Simulation summary

HSE run on Ba4Ta2O9 (P63/m) finished: calculated Eg = 5.59 eV
r²SCAN run on SnGe4O9 (C2) finished: calculated Eg = 3.84 eV
the study of a defect (r2SCAN, against HSE06's band edges, with one trapped carrier's self-interaction removed) run on monoclinic O24 Ti7 Zr5 (Pc), B interstitial defect finished: defect formation energy E_f (EF at midgap, most favorable chemical potentials) = -2.39 eV, midgap interstitial formation energy E_form relative to the elemental phase = -2.99 eV
r²SCAN run on orthorhombic Ca1 Ni4 Si1 (Cmmm) finished: modulus of rigidity (G) = 72 GPa, Young's modulus (Y) = 186 GPa
HSE run on hexagonal Ba3 O26 Si4 Ta6 (P-62m) finished: calculated Eg = 4.64 eV
GGA-PBEsol run on orthorhombic Cu4 Ge4 Nd3 (Immm), (114) face finished: vacuum work function = 3.77 eV
r²SCAN run on tetragonal C1 Hf24 O64 Si7 (P-42m) finished: density = 9.12 g/cc, energy above the convex hull of competing phases = 79 meV per atom, cohesive energy = 7.42 eV/atom
r²SCAN run on tetragonal Mo1 W2 (I4/mmm) finished: net magnetization = 0.00 μB/atom